Formula	Space group	Functional	Theoretical HOMO-LUMO gap [eV]
In₅Ga₃Sb₈	P1	HSE06	0.181
In₂Al₂N₃P	Pm	HSE06	0.075